1. monoclinic Ge5SSeTe3 (space group Cm), (010) surface, 4.1 Å film: PET-OMAD-S (machine-learned potential) surface energy 0.3 J/m²
2. orthorhombic bismuth orthophosphate (space group Cmcm), (001) surface, 3.6 Å film: SevenNet-0 (machine-learned potential) surface energy 0.3 J/m²
3. rhombohedral ordered Sc0.5In0.5N (space group R-3m), (11-20) surface, 8.2 Å film: LDA (remark: doubtful: it includes the strain energy of another functional's geometry) surface energy 2.5 J/m²
4. PdAsSe (space group P213), (110) surface, 12.9 Å film: r2SCAN surface energy 0.8 J/m²
5. orthorhombic CGeSi2 (space group Pmn21), (110) surface, 9.2 Å film: PBEsol surface energy 1.5 J/m²
6. rhombohedral AgAl (space group R-3m), (10-11) surface, 7.7 Å film: PW91 surface energy 0.9 J/m²
7. orthorhombic ordered Zr0.5Ti0.5Si (space group Pmn21), (100) surface, 7.5 Å film: PBEsol (remark: doubtful: it includes the strain energy of another functional's geometry) surface energy 2.1 J/m²
8. zinc telluride, (110) surface, 8.7 Å film: PET-OMat-S+D3(BJ) (machine-learned potential) surface energy 0.4 J/m² [measured: surface energy = 0.56 J/m² ((110) face, fracture energy, fracture experiments)]